Compound	Case	Method	Remark	BE(Hf 4f7/2) relative to E$_{vac}$ of the surface prior to adsorption (single-line experimental calibration) [eV]
aminated (001) surface of monoclinic HfO$_2$ with 3.8 bridging NH$_2$ and 3.8 bridging OH groups per nm²	surface Hf atom (bonded to 5 O, and to F of the adsorbate; 1.4 Å below the adsorbate-free surface's top heavy atom) beside reacted WF6 (split into F5H2NW (with NH2 from the slab, on Hf and O) and F (on Hf)), coverage 0.95 per nm²	PBEsol ΔSCF on r2SCAN+rVV10 geometries	its lab check passed, but had no case like this; the surface is metastable, as it has a lower form; its calibration, in a metal, may not carry over; other products may be lower; less sure for a transition metal in a compound	20.44